Simulation summary

| compound | space group | system | theory | remark | conduction-band effective mass [m_e] |
|---|---|---|---|---|---|
| Rb2PdO2 | Immm | - | LDA | - | 1.85 |
| CSe₂ | Pa-3, no. 205 | at 1.5 GPa | r²SCAN+rVV10 | - | 1.48 |
| C₁₄H₈S₆ | P2₁/c, no. 14 | - | mBEEF | - | 2.50 |
| In2Si2O7 | Fd-3m | at 10 GPa | r2SCAN | - | 0.32 |
| GeC | P3m1 | at 4 GPa | GFN1-xTB (tight binding) | - | 0.38 |
| α-BiFeO₃ | - | +5.4% shear strain between [1-100] and [11-20] | r2SCAN | - | 3.83 |
| BaAu2F12 | P-4m2 | - | r²SCAN+D3(BJ) | doubtful | 1.09 |
| C8H6N2O2S4 | P-1 | - | HSE06+D3(BJ) | - | 0.98 |
| PtS₄Zr | P2/m, no. 10 | +1% uniaxial strain along [001] | optB88-vdW | - | 0.44 |
| BaCF | C2/m, no. 12 | +1.5% shear strain between [100] and [010] | BLYP+D3 | doubtful | 0.90 |
| C₄H₁₀N₄O₂ | P-1, no. 2 | at 1 GPa | r²SCAN+rVV10 | doubtful: the cells may differ in a second way, such as a distortion that only some of them made, so their differences needn't come from the stated change | 1.71 |
| HfPbS₃ | Pm-3m, no. 221 | - | LDA (VWN) | - | 0.22 |
| C₁₈H₁₂N₄ | P-1, no. 2 | at 1 GPa | HISS | - | 1.21 |
| Ti4Te3SeH4I4 | R3m | - | rVV10 | - | 0.96 |
| α-MoTe₂ | - | +0.75% biaxial strain in the (11-20) plane | LDA | doubtful | 0.45 |
| Cd3Mg2Te5 | R3m | +0.8% biaxial strain in the (0001) plane | r2SCAN | - | 0.13 |
| C4H6Cl10Si4 | P-1 | - | HLE17 | doubtful | 2.08 |
| BaO₈Sb₂Si | C2/m, no. 12 | - | BEEF-vdW | - | 0.45 |
| ClFYb | P4/nmm, no. 129 | at 12 GPa | SCAN | - | 0.44 |
| C₂₈H₂₄N₂O₄S₄ | P-1, no. 2 | at 0.5 GPa | r²SCAN+D4 | - | 2.00 |
| Al₂C₆Cl₁₀N₂S₄ | P-1, no. 2 | at 4.5 GPa | HISS | - | 1.92 |
| Br₄Na₂Zn | Cmmm, no. 65 | +2% biaxial strain in the (001) plane, other dimensions held | HSE06 | - | 0.38 |
| ilmenite-type ZnSiO3 | R-3 | +1% biaxial strain in the (10-10) plane | SG4 | - | 0.34 |
| Cl | Pbca, no. 61 | - | HSE12s | - | 2.64 |